DFT results

With DFT-r2SCAN, we obtain for a copper interstitial defect next to a tin-on-silicon substitution in alpha-quartz SiO2 (ground-state configuration in each charge state) (remark: not checked against measurements) a relaxation volume at charge +1, Fermi level at the top of the valence band of 22.4 Å³, a relaxation volume for q = +1, EF at the CBM of 37.3 Å³, a gradient of formation energy against tensile biaxial strain, (001) plane, charge +1, p-type limit (EF at VBM) of -105 meV/%, a rate of change of the formation energy with uniaxial-stress tensile strain along [100], q = +1, Fermi energy at the valence band edge, lowest value over orientations of -86 meV/% and a max. dE_f/dε over orientations (uniaxial stress ∥ [100], tensile ε > 0, q = +1, EF = E_VBM) of 4 meV/%.